Calculated properties

When a Mg–W defect pair (Mg_Hf–W_Hf) in HfZrO4 (Pc, monoclinic) (long-range-ordered alloy) is calculated with HSE06 (remark: some electrons of Mg_Hf–W_Hf(-5) may be the host's own; Mg_Hf–W_Hf(-5) may not be converged), the net spin moment (charge -5) is 1 μB. We ran HSE06 on Sn2S3(100) surface (P21/m, monoclinic) (S-terminated, with Sn (out of SnS) and SnS beneath, from the bulk band edges) and found that its electron affinity is 4.52 eV. When Sn2S3 (Pnma) is measured, the electron affinity is 3.56 eV (single crystal, 300 K, XPS and IPES). We ran r²SCAN on a Sc–Ta defect pair (Sc_Zr–Ta_Zr) in m-ZrO2 and found that its binding energy (positive if they attract) (Sc_Zr(-1) + Ta_Zr(+1) → Sc_Zr–Ta_Zr(0)) is 0.24 eV and its binding energy (positive if they attract) (Sc_Zr(-1) + Ta_Zr(0) → Sc_Zr–Ta_Zr(-1)) is 0.05 eV. When Al2O3(110) surface (Pna21, orthorhombic) (terminated by AlO (out of Al5O8), with Al4O7 (out of Al5O8) and Al6O8 beneath) is calculated with r²SCAN, the outer atoms move out from slab middle (Al) is -0.20 Å and the outer atoms move out from slab middle (O) is 0.07 Å. When rhombohedral LaGaO3(11-20) surface (terminated by 2 O, with O beneath, from the bulk band edges) is calculated with HSE06, the ionization energy is 7.38 eV. We ran HSE06 on Bi2MgO4(20-1) surface (C2/m, monoclinic) (Bi-terminated, with O beneath, from the bulk band edges) and found that its ionization energy is 5.76 eV. When PbSe2(110) surface (Pa-3, cubic) (Se-terminated, with Pb (out of Pb2Se2) and Se beneath, from the bulk band edges) is calculated with HSE06, the electron affinity is 3.62 eV. We ran r²SCAN on a neutral vacancy on the Si sublattice in Ni7PtSi8 (P-1, triclinic) (2i site at (0.21, 0.62, 0.14), Si-rich conditions) and found that its unrelaxed formation energy is 1.68 eV and its change of net moment is 0.0 μB.